Computed values

1. Bi₃AsS₆ in Cmc2₁, substitutional Sb on the S site (Sb(S)) (next to 1 As and 3 Bi), substituted fraction x = 1/24: BLYP (remark: doubtful) calculated maximum gap around the Fermi energy 0.704 eV
2. Fe₃Ni₄Ga in Fmmm: DFT-PBEsol calculated VBM–CBM gap 0.00 eV
3. SrO₂, thin film exposing the (100) face, thickness ≈ 10 Å, S substituted for the outermost O: optB86b-vdW EA 3.50 eV
4. PtAu in P4/nmm, neutral missing Au atom (v(Au)), 36-atom simulation cell, Au-rich chemical potentials: MS-PBEl (remark: doubtful: it includes the strain energy of another functional's geometry) defect formation energy 0.92 eV
5. Rh3Pt in Pm-3m, Au substituting for Rh, 1 in 24: DFT-PBEsol density of electronic states g(E) within roughly 0.4 eV on either side of the Fermi level 1.499 states/eV per atom
6. MgLa2Pt2Al3 in Cm: DFT-PBEsol enthalpy of formation -0.84 eV/atom
7. Hf₄NbMoC₅N in P1: AM05 (remark: doubtful: it includes the strain energy of another functional's geometry) enthalpy of formation -0.80 eV/atom
8. Mg₃GaAlN₄ in Cc, neutral missing Ga atom (v(Ga)), 36-atom supercell: DFT-PBEsol (remark: doubtful: the moment doesn't fit the electron count, so bands are partly filled on this k-mesh) M_tot per cell 2.889 μ_B, maximum spin magnetic moment on a single atom 0.330 μ_B
9. MgRh₆Si₄ in P-6m2: DFT-PBEsol density of electronic states g(E) within roughly 0.4 eV on either side of the Fermi level 0.384 states/eV per atom
10. Mg₂AgGeTe₄ in I-42m, neutral missing Ag atom (v(Ag)), supercell size: 32 atoms, reference: pure elements: DFT-HSE06 (remark: doubtful: it includes the strain energy of another functional's geometry) defect formation energy -0.07 eV
11. 1T-PtSe₂: rev-vdW-DF2 density of electronic states g(E) within roughly 0.2 eV on either side of the Fermi level 0.278 states/eV per atom, mean Fermi speed 4.367 10⁵ m/s
12. AgInTe2 in Pna21, (010) surface, 13.6 Å film: N12-SX EA 3.73 eV
13. MgRh₂Zn₂, thin film exposing the (100) face, ~14 Å thick, indexed on the ordered crystal's axes, outermost Zn replaced by Al: DFT-PBEsol workfunction 4.31 eV
14. Ti4Ru5Si in P4/mmm: DFT-PBEsol enthalpy of formation -0.77 eV/atom
15. Cs2BeO2 in C2/m, neutral Cs vacancy (5-fold site), 30-atom cell: DFT-r2SCAN M_tot per cell 1 μ_B, maximum spin magnetic moment on a single atom 0.249 μ_B
16. Pt₃Ni₄Ge₄ in P3m1, neutral missing Pt atom (v(Pt)) (14-fold site), supercell size: 33 atoms, reference: pure elements: SevenNet-l3i5 (machine-learned potential) defect formation energy 1.14 eV